Calculated properties

Compound	Space group	System	Theory	Result	experimental value
Si2BP	I-42d, tetragonal	-	DFT (r2SCAN)	density ρ 2.68 g/cm^3; formation energy ΔE_cp relative to the most competing phases 36 meV per atom; cohesive energy 4.93 eV atom⁻¹	-
Ir2RuO7	P-1, triclinic	-	r2SCAN+rVV10	maximum on-site magnetic moment 0.78 μ_B; magnetization 0.00 T; magnitude of the spin polarisation P at the Fermi energy 0.00 %; energy of the lowest non-ferromagnetic order relative to the ferromagnetic state -43 meV per magnetic atom	-
GeNb2O7	Cm, monoclinic	-	r2SCAN+rVV10	density ρ 4.75 g/cm^3; formation energy ΔE_cp relative to the most competing phases 91 meV per atom; cohesive energy 6.29 eV atom⁻¹	-
OsW	P-6m2, hexagonal	-	DFT (r2SCAN)	computed E_g 0.00 eV	OsW (phase not stated): band gap 0 eV (a metal, no gap)
BeB2N2	R-3m	-	DFT (r2SCAN)	net magnetic moment μ 0.00 μ_B/atom	-
TiMoPt2	Pmma	-	DFT (r2SCAN)	average volume per atom 15.2 Å³ per atom	-
Co4Mn2GeSi	P4/mmm, tetragonal	(1 1 3) surface plane	DFT (r2SCAN)	surface energy γ 2.35 J/m^2	-
Al6Fe4MnCd4S20	C2, monoclinic	-	hybrid DFT (HSE06)	computed minimum direct band gap 2.48 eV	-